First-principles data

When tetragonal VNi2Ru (space group I-4m2, no. 119) is calculated with DFT-r2SCAN, the V 3d projected DOS at the Fermi level (states/eV per V atom) is 0.82, the Ni 3d projected DOS at the Fermi level (states/eV per Ni atom) is 0.99 and the Ru 4d projected DOS at the Fermi level (states/eV per Ru atom) is 0.80.

When orthorhombic Ag3Au3Ga2 (space group Cmcm, no. 63) is calculated with DFT-r2SCAN, the interband imaginary permittivity ε″ at 3 eV is 6.5 and the interband imaginary permittivity ε″ at 5 eV is 4.2.

We ran DFT-r2SCAN on monoclinic Ba3Cu4As4 (space group C2/m, no. 12) and found that its bare intraband plasma frequency ħω_p is 1.87 eV, its lowest unscreened intraband plasma energy over electric-field directions is 0.66 eV, its energy of the lowest plasmon mode is 11.99 eV, its absorptance averaged over the solar spectrum in the opaque limit is 61 %, its fraction of daylight transmitted by a 10-nm-thick film is 36 % and its hyperbolic bandwidth is 0.35 eV.

When tetragonal Fr2PdCl5 (space group P4/mmm, no. 123) is calculated with DFT-HSE06, the size of the largest magnetic moment inside any palladium atomic sphere is 0.44 Bohr magnetons.

We ran r2SCAN+rVV10 on monoclinic BaPbSn2Te4 (space group P2/m, no. 10) and found that its Sn–Te nearest-neighbor distance is 3.16 Å, its Pb–Te nearest-neighbor distance is 3.32 Å and its Ba–Te nearest-neighbor distance is 3.40 Å.

We ran DFT-r2SCAN on V2WFe (space group P4/mmm) and found that its volume scaling exponent of the magnetic moment is 3.07 and its bulk modulus B is 184 GPa.

We ran DFT-r2SCAN on tetragonal manganese(II) dicyanamide (space group P42/mnm, no. 136) and found that its average Bader charge of Mn is 1.60 e, its average Bader charge of C is 1.78 e and its average Bader charge of N is -1.46 e.

We ran DFT-r2SCAN on monoclinic Pb2Cu(AsO4)2 (space group C2/m, no. 12) and found that its heat of formation is -1.32 eV/atom.

We ran DFT-r2SCAN on rhombohedral Pt6AgIn8 (space group R-3, no. 148) and found that its 5d-projected electron count per Pt site in the occupied bands is 9.1, its centre of gravity of the occupied Pt 5d states with respect to the Fermi energy is -3.33 eV, its 4d-projected electron count per Ag site in the occupied bands is 9.8, its centre of gravity of the occupied Ag 4d states with respect to the Fermi energy is -4.51 eV, its 5s-projected electron count per In site in the occupied bands is 1.1 and its centre of gravity of the occupied In 5s states with respect to the Fermi energy is -6.22 eV.

When Ag3Zn13 (space group Amm2) is calculated with DFT-r2SCAN, the interband imaginary permittivity ε″ at 3 eV is 6.3 and the interband imaginary permittivity ε″ at 5 eV is 2.3.

We ran r2SCAN+rVV10 on monoclinic K2NpSnSe4 (space group P2/m, no. 10) and found that its E_hull is 13 meV atom⁻¹, its cohesive energy Ec is 3.97 eV/atom, its volumetric mass density is 5.24 g cm⁻³ and its formation energy with SOC is -1.336 eV/atom.

When hexagonal Mg6PtAu2 (space group P-62m, no. 189) is calculated with DFT-r2SCAN, the Mg–Pt nearest-neighbor distance is 2.66 Å and the Mg–Au nearest-neighbor distance is 2.71 Å.

When monoclinic ZnIn2Se2S2 (space group C2, no. 5) is calculated with r2SCAN+rVV10 shifted to the HSE06 gap, the theoretical blueshift of the absorption onset from the bandgap is 0.13 eV, the energy at which direct absorption first reaches 10 per micrometre is 3.29 eV, the direct-transition absorption coefficient α(589 nm) is 0.00 per μm and the theoretical maximum power conversion efficiency of a 0.5 μm thick solar cell from direct absorption is 16.8 %.

We ran DFT-r2SCAN on orthorhombic Ba4Cu3In (space group Pmm2, no. 25) and found that its optical reflectivity R at 450 nm is 38 %, its optical reflectivity R at 550 nm is 53 %, its optical reflectivity R at 633 nm is 58 % and its optical reflectivity R at 650 nm is 58 %.

We ran DFT-r2SCAN on orthorhombic ordered ZrGa1.5Al1.5 (space group Pmmm, no. 47) and found that its optical reflectivity R at 450 nm is 52 %, its optical reflectivity R at 550 nm is 47 %, its optical reflectivity R at 633 nm is 52 % and its optical reflectivity R at 650 nm is 53 %.

When La3AuZn (space group Cmcm) is calculated with DFT-r2SCAN, the Fermi-level DOS including spin-orbit effects is 0.74 per eV per atom.